DFT results

Within r²SCAN, Ca2Pt3CuSb4 (P-4m2) is found to have an interband part of Im ε(ω) at a photon energy of 0.5 eV of 63, an interband part of Im ε(ω) at a photon energy of 0.75 eV of 43, an interband part of Im ε(ω) at a photon energy of 1 eV of 25, an interband part of Im ε(ω) at a photon energy of 1.25 eV of 21, an interband part of Im ε(ω) at a photon energy of 1.5 eV of 16 and an interband part of Im ε(ω) at a photon energy of 2 eV of 7.6.
Within r²SCAN, Y2NiN2 (I4/mmm) is found to have an interband part of Im ε(ω) at a photon energy of 3 eV of 4.2 and an interband part of Im ε(ω) at a photon energy of 5 eV of 5.8.
Within r²SCAN, HfZr3C2Sb2 (P3m1) is found to have an interband part of Im ε(ω) at a photon energy of 3 eV of 12 and an interband part of Im ε(ω) at a photon energy of 5 eV of 12.
Sr3Cu4 (Cmcm) was studied in r²SCAN, where its interband part of Im ε(ω) at a photon energy of 0.5 eV equals 74, its interband part of Im ε(ω) at a photon energy of 0.75 eV equals 62, its interband part of Im ε(ω) at a photon energy of 1 eV equals 40, its interband part of Im ε(ω) at a photon energy of 1.25 eV equals 29, its interband part of Im ε(ω) at a photon energy of 1.5 eV equals 19 and its interband part of Im ε(ω) at a photon energy of 2 eV equals 11.